According to HSE06 hybrid DFT, the (1 1 0) surface of calcium hafnium oxide (Ca₂Hf₃O₈) in C2/m, monoclinic (10.9 Å slab) has a calculated minimum direct energy gap of 5.307 eV.
According to r2SCAN meta-GGA, the (10-10) surface of La-Rh-Pt-In compound La₃RhPt₂In₃ in P-62m, hexagonal (13.3 Å slab) has a DOS near E_F (about ±0.2 eV) of 0.652 states/eV per atom.